Computed values

* indium monoselenide (InSe) in #160, two-dimensional crystal, 3 monolayers: r2SCAN+rVV10 E_vac − E_VBM 5.76 eV
* vanadium(III) oxychloride (VOCl) in #59, two-dimensional crystal, 1L nanosheet: r2SCAN+rVV10 E_vac − E_VBM 5.63 eV
* gold lithium telluride AuLiTe₄ in #13, (010) surface, 8.8-Å-thick slab: GGA-PBEsol E_vac − E_VBM 4.29 eV
* lead oxalate (PbC₂O₄) in #2, two-dimensional crystal, 2 monolayers: HSE06@PBE E_vac − E_VBM 6.68 eV
* aluminum vanadate (AlVO₄) in #119, (100) surface, 7.4-Å-thick slab: GGA-PBEsol E_vac − E_VBM 7.80 eV
* wurtzite AlN in P63mc, (10-10) surface, 8.1 Å film: GGA-PBE E_vac − E_VBM 5.61 eV; vs lab value: AlN (P63mc): ionisation energy 9.5 eV (air-exposed epitaxial film, unchanged after sputter and anneal, synchrotron ARUPS)
* Hg₂SeTe(112̄0) in #156, 4.6-Å-thick slab: WC E_vac − E_VBM 5.35 eV
* Sb₂Se₂Te in #160, two-dimensional crystal, 1L nanosheet: r2SCAN+D3(BJ) (remark: doubtful) E_vac − E_VBM 5.59 eV
* CuPt-ordered Ga₂PAs(112̄0) in #160, 6.0-Å-thick slab: DFT-LDA E_vac − E_VBM 5.31 eV
* zinc hafnium oxide ZnHfO₃ in #161, (112̄0) surface, 7.9-Å-thick slab: GGA-PBE E_vac − E_VBM 6.15 eV
* PZT 50/50 (Pb₂ZrTiO₆) in #38, (010) surface, 16.0-Å-thick slab: HSEsol E_vac − E_VBM 6.21 eV
* SrAgSF(100) in #129, 6.1-Å-thick slab: GGA-PBEsol E_vac − E_VBM 3.71 eV
* VReSe₃S, two-dimensional crystal: GGA-PBE (remark: doubtful) E_vac − E_VBM 5.02 eV
* Cd₂SSe(112̄0) in #156, 8.4-Å-thick slab: DFT-LDA E_vac − E_VBM 6.06 eV
* rhombohedral germanium telluride(112̄0), 6.2-Å-thick slab: HSE06@PBE E_vac − E_VBM 4.92 eV
* CdCl2 in R-3m, sheet, 2 layers: DFT-LDA E_vac − E_VBM 7.96 eV